Computed values

At the transition-state theory on ωB97M(2)//PBE0-D3(BJ) level, the gas-phase reaction PH2(OEt) → PH + EtOH (remark: not checked against measurements; the products need a change of spin) shows a log10 of the high-pressure rate constant in s⁻¹ (200 °C) of -16.0, a log10 of the high-pressure rate constant in s⁻¹ (300 °C) of -10.8 and a log10 of the high-pressure rate constant in s⁻¹ (400 °C) of -7.1. At the transition-state theory on r²SCAN-D4//PBE0-D3(BJ) level, the gas-phase reaction B(nPr)Cl2 → BHCl2 + propene (remark: not checked against measurements) shows a log10 of the high-pressure rate constant in s⁻¹ (200 °C) of -4.1, a log10 of the high-pressure rate constant in s⁻¹ (300 °C) of -1.1 and a log10 of the high-pressure rate constant in s⁻¹ (400 °C) of 1.0. At the transition-state theory on PBE0-D3(BJ) level, the gas-phase reaction MoO2HI → MoO2 + HI (remark: not checked against measurements; the saddle lies below the separated products; the products need a change of spin) shows a log10 of the high-pressure rate constant in s⁻¹ (200 °C) of -16.1, a log10 of the high-pressure rate constant in s⁻¹ (300 °C) of -10.3 and a log10 of the high-pressure rate constant in s⁻¹ (400 °C) of -6.2. At the transition-state theory on CCSD(T)//PBE0-D3(BJ) level, the gas-phase reaction AlEt3 → AlHEt2 + C2H4 (remark: not checked against measurements) shows a log10 of the high-pressure rate constant in s⁻¹ (200 °C) of -1.8, a log10 of the high-pressure rate constant in s⁻¹ (300 °C) of 0.8 and a log10 of the high-pressure rate constant in s⁻¹ (400 °C) of 2.6. According to transition-state theory on ωB97M-V, the gas-phase reaction W(OtBu)5 → W(OH)(OtBu)4 + Me2C=CH2 (remark: not checked against measurements; the functionals disagree widely) has a log10 of the high-pressure rate constant in s⁻¹ (200 °C) of -5.1, a log10 of the high-pressure rate constant in s⁻¹ (300 °C) of -1.9 and a log10 of the high-pressure rate constant in s⁻¹ (400 °C) of 0.4. At the transition-state theory on r²SCAN-D4//PBE0-D3(BJ) level, the gas-phase reaction ZnH(tBu) → ZnH2 + Me2C=CH2 (remark: not checked against measurements) shows a log10 of the high-pressure rate constant in s⁻¹ (200 °C) of -5.2, a log10 of the high-pressure rate constant in s⁻¹ (300 °C) of -1.9 and a log10 of the high-pressure rate constant in s⁻¹ (400 °C) of 0.4. At the transition-state theory on ωB97M-V level, the gas-phase reaction SiH3(SiMe3) → SiH2 + SiHMe3 (remark: not checked against measurements; the saddle lies below the separated products) shows a log10 of the high-pressure rate constant in s⁻¹ (200 °C) of -5.9, a log10 of the high-pressure rate constant in s⁻¹ (300 °C) of -1.8 and a log10 of the high-pressure rate constant in s⁻¹ (400 °C) of 1.0. At the transition-state theory on r²SCAN-D4//ωB97M-V level, the gas-phase reaction BiH2(vinyl) → BiH3 + C2H2 (remark: not checked against measurements; a lower saddle may have been missed) shows a log10 of the high-pressure rate constant in s⁻¹ (200 °C) of -15.3, a log10 of the high-pressure rate constant in s⁻¹ (300 °C) of -10.1 and a log10 of the high-pressure rate constant in s⁻¹ (400 °C) of -6.5. According to transition-state theory on ωB97M-V//PBE0-D3(BJ), the gas-phase reaction TaCl4(OMe) → TaHCl4 + HCHO (remark: not checked against measurements; the saddle lies below the separated products) has a log10 of the high-pressure rate constant in s⁻¹ (200 °C) of -10.7, a log10 of the high-pressure rate constant in s⁻¹ (300 °C) of -6.4 and a log10 of the high-pressure rate constant in s⁻¹ (400 °C) of -3.4. At the transition-state theory on CCSD(T)//PBE0-D3(BJ) level, the gas-phase reaction Ti(NMe2)4 → TiH(NMe2)3 + MeN=CH2 (remark: not checked against measurements) shows a log10 of the high-pressure rate constant in s⁻¹ (200 °C) of -8.9, a log10 of the high-pressure rate constant in s⁻¹ (300 °C) of -5.0 and a log10 of the high-pressure rate constant in s⁻¹ (400 °C) of -2.3. According to transition-state theory on r²SCAN-D4//PBE0-D3(BJ), the gas-phase reaction Zr(nBu)(NMe2)3 → ZrH(NMe2)3 + C4H8 (C4H8: 1-butene) (remark: not checked against measurements) has a log10 of the high-pressure rate constant in s⁻¹ (200 °C) of -0.8, a log10 of the high-pressure rate constant in s⁻¹ (300 °C) of 1.6 and a log10 of the high-pressure rate constant in s⁻¹ (400 °C) of 3.3. At the transition-state theory on PBE0-D3(BJ) level, the gas-phase reaction SnMe3(NHEt) → SnMe3(NH2) + C2H4 (remark: not checked against measurements) shows a log10 of the high-pressure rate constant in s⁻¹ (200 °C) of -14.3, a log10 of the high-pressure rate constant in s⁻¹ (300 °C) of -9.5 and a log10 of the high-pressure rate constant in s⁻¹ (400 °C) of -6.1. According to transition-state theory on ωB97M(2)//PBE0-D3(BJ), the gas-phase reaction Al(tBu)Cl2 → AlHCl2 + Me2C=CH2 (remark: not checked against measurements) has a log10 of the high-pressure rate constant in s⁻¹ (200 °C) of -5.5, a log10 of the high-pressure rate constant in s⁻¹ (300 °C) of -2.4 and a log10 of the high-pressure rate constant in s⁻¹ (400 °C) of -0.2. According to transition-state theory on r²SCAN-D4//ωB97M-V, the gas-phase reaction B(nPr)3 → BH(nPr)2 + propene (remark: not checked against measurements; the saddle lies below the separated products) has a log10 of the high-pressure rate constant in s⁻¹ (200 °C) of 0.1, a log10 of the high-pressure rate constant in s⁻¹ (300 °C) of 2.3 and a log10 of the high-pressure rate constant in s⁻¹ (400 °C) of 3.9. At the transition-state theory on PBE0-D3(BJ) level, the gas-phase reaction AlMe2(NEt2) → AlHMe2 + EtN=CHMe (remark: not checked against measurements; the saddle lies below the separated products) shows a log10 of the high-pressure rate constant in s⁻¹ (200 °C) of -2.2, a log10 of the high-pressure rate constant in s⁻¹ (300 °C) of 0.5 and a log10 of the high-pressure rate constant in s⁻¹ (400 °C) of 2.5. At the transition-state theory on ωB97M-V//PBE0-D3(BJ) level, the gas-phase reaction GeH3(NMe2) → GeH4 + MeN=CH2 (remark: not checked against measurements) shows a log10 of the high-pressure rate constant in s⁻¹ (200 °C) of -22.8, a log10 of the high-pressure rate constant in s⁻¹ (300 °C) of -16.5 and a log10 of the high-pressure rate constant in s⁻¹ (400 °C) of -12.1. At the transition-state theory on PBE0-D3(BJ) level, the gas-phase reaction Se(nPr)2 → SeH(nPr) + propene (remark: not checked against measurements) shows a log10 of the high-pressure rate constant in s⁻¹ (200 °C) of -15.9, a log10 of the high-pressure rate constant in s⁻¹ (300 °C) of -10.6 and a log10 of the high-pressure rate constant in s⁻¹ (400 °C) of -6.9. At the transition-state theory on r²SCAN-D4//PBE0-D3(BJ) level, the gas-phase reaction Zr(vinyl)(OMe)3 → ZrH(OMe)3 + C2H2 (remark: not checked against measurements; the saddle lies below the separated products) shows a log10 of the high-pressure rate constant in s⁻¹ (200 °C) of -8.0, a log10 of the high-pressure rate constant in s⁻¹ (300 °C) of -4.2 and a log10 of the high-pressure rate constant in s⁻¹ (400 °C) of -1.6. At the transition-state theory on ωB97M-V//PBE0-D3(BJ) level, the gas-phase reaction SiF3(OMe) → SiHF3 + HCHO (remark: not checked against measurements) shows a log10 of the high-pressure rate constant in s⁻¹ (200 °C) of -24.5, a log10 of the high-pressure rate constant in s⁻¹ (300 °C) of -18.0 and a log10 of the high-pressure rate constant in s⁻¹ (400 °C) of -13.3. According to transition-state theory on r²SCAN-D4//PBE0-D3(BJ), the gas-phase reaction SiH3(CF3) → SiH2 + CHF3 (remark: not checked against measurements) has a log10 of the high-pressure rate constant in s⁻¹ (200 °C) of -17.4, a log10 of the high-pressure rate constant in s⁻¹ (300 °C) of -12.0 and a log10 of the high-pressure rate constant in s⁻¹ (400 °C) of -8.2. According to transition-state theory on r²SCAN-D4//PBE0-D3(BJ), the gas-phase reaction Sn(iPr)4 → SnH(iPr)3 + propene (remark: not checked against measurements) has a log10 of the high-pressure rate constant in s⁻¹ (200 °C) of -18.5, a log10 of the high-pressure rate constant in s⁻¹ (300 °C) of -12.9 and a log10 of the high-pressure rate constant in s⁻¹ (400 °C) of -8.9. According to transition-state theory on ωB97M(2)//PBE0-D3(BJ), the gas-phase reaction TeH(hmds) → Te + SiMe3(NHSiMe3) (hmds: bis(trimethylsilyl)amido) (remark: not checked against measurements; the products need a change of spin) has a log10 of the high-pressure rate constant in s⁻¹ (200 °C) of -2.6, a log10 of the high-pressure rate constant in s⁻¹ (300 °C) of 0.2 and a log10 of the high-pressure rate constant in s⁻¹ (400 °C) of 2.1. According to transition-state theory on PBE0-D3(BJ), the gas-phase reaction CoHCl → Co + HCl (remark: not checked against measurements) has a log10 of the high-pressure rate constant in s⁻¹ (200 °C) of -8.8, a log10 of the high-pressure rate constant in s⁻¹ (300 °C) of -4.9 and a log10 of the high-pressure rate constant in s⁻¹ (400 °C) of -2.2. According to transition-state theory on ωB97M-V//PBE0-D3(BJ), the gas-phase reaction SnCl3(O2CH) → SnHCl3 + CO2 (remark: not checked against measurements) has a log10 of the high-pressure rate constant in s⁻¹ (200 °C) of -6.7, a log10 of the high-pressure rate constant in s⁻¹ (300 °C) of -3.2 and a log10 of the high-pressure rate constant in s⁻¹ (400 °C) of -0.7. At the transition-state theory on CCSD(T)//PBE0-D3(BJ) level, the gas-phase reaction Zr(NHMe)(OMe)3 → ZrH(OMe)3 + HN=CH2 (remark: not checked against measurements; the saddle lies below the separated products) shows a log10 of the high-pressure rate constant in s⁻¹ (200 °C) of -6.8, a log10 of the high-pressure rate constant in s⁻¹ (300 °C) of -3.4 and a log10 of the high-pressure rate constant in s⁻¹ (400 °C) of -0.9. At the transition-state theory on CCSD(T)//PBE0-D3(BJ) level, the gas-phase reaction SiH3(NMe2) → SiH2 + HNMe2 (remark: not checked against measurements) shows a log10 of the high-pressure rate constant in s⁻¹ (200 °C) of -17.4, a log10 of the high-pressure rate constant in s⁻¹ (300 °C) of -12.0 and a log10 of the high-pressure rate constant in s⁻¹ (400 °C) of -8.2. According to transition-state theory on PBE0-D3(BJ), the gas-phase reaction S(NEtMe)2 → S(NHMe)(NEtMe) + C2H4 (remark: not checked against measurements) has a log10 of the high-pressure rate constant in s⁻¹ (200 °C) of -17.7, a log10 of the high-pressure rate constant in s⁻¹ (300 °C) of -12.3 and a log10 of the high-pressure rate constant in s⁻¹ (400 °C) of -8.5. According to transition-state theory on PBE0-D3(BJ), the gas-phase reaction Y(NEt2)3 → YH(NEt2)2 + EtN=CHMe (remark: not checked against measurements; the saddle lies below the separated products) has a log10 of the high-pressure rate constant in s⁻¹ (200 °C) of -0.1, a log10 of the high-pressure rate constant in s⁻¹ (300 °C) of 3.7 and a log10 of the high-pressure rate constant in s⁻¹ (400 °C) of 5.9. At the transition-state theory on ωB97M(2)//PBE0-D3(BJ) level, the gas-phase reaction Zn(OtBu)2 → Zn(OH)(OtBu) + Me2C=CH2 (remark: not checked against measurements) shows a log10 of the high-pressure rate constant in s⁻¹ (200 °C) of -13.6, a log10 of the high-pressure rate constant in s⁻¹ (300 °C) of -8.7 and a log10 of the high-pressure rate constant in s⁻¹ (400 °C) of -5.2. According to transition-state theory on ωB97M-V//PBE0-D3(BJ), the gas-phase reaction GeH3(NEtMe) → GeH4 + MeN=CHMe (remark: not checked against measurements) has a log10 of the high-pressure rate constant in s⁻¹ (200 °C) of -20.8, a log10 of the high-pressure rate constant in s⁻¹ (300 °C) of -14.7 and a log10 of the high-pressure rate constant in s⁻¹ (400 °C) of -10.5. At the transition-state theory on CCSD(T)//PBE0-D3(BJ) level, the gas-phase reaction BH2(OtBu) → BH + tBuOH (remark: not checked against measurements; the saddle lies below the separated products) shows a log10 of the high-pressure rate constant in s⁻¹ (200 °C) of -35.5, a log10 of the high-pressure rate constant in s⁻¹ (300 °C) of -26.8 and a log10 of the high-pressure rate constant in s⁻¹ (400 °C) of -20.7. According to transition-state theory on CCSD(T)//ωB97M-V, the gas-phase reaction Ta(O)Et3 → Ta(O)HEt2 + C2H4 (remark: not checked against measurements; the saddle lies below the separated products) has a log10 of the high-pressure rate constant in s⁻¹ (200 °C) of -2.0, a log10 of the high-pressure rate constant in s⁻¹ (300 °C) of 0.4 and a log10 of the high-pressure rate constant in s⁻¹ (400 °C) of 2.1.